Computed values

When the reaction Si2H6(g) + H* → Si2H5* + H2(g) (exchange with a surface group; the molecule's Si atom gives one of its own H atoms to the leaving group, and takes the surface's) at a surface Ge atom next to Ge on hydrogen-terminated Si(001)-2×1 surface (surface cell area 2.36 nm²) is calculated with ωB97M-V//r²SCAN+rVV10 (remark: not checked against measurements), the activation energy with respect to the adsorbed reactant is 2.34 eV, the saddle-point energy relative to the separated reactants is 1.84 eV, the reverse activation energy from the adsorbed products is 2.36 eV and the Ea,overall incl. desorption (largest energy increase from any state to a later one) is 2.34 eV.